- Bi3SbO2S4 (space group No. 8): HSE06 (remark: doubtful: it includes the strain energy of another functional's geometry) mixing energy relative to Bi2OS2 and Sb2OS2 in the Cmc21 structure -9.209 meV per atom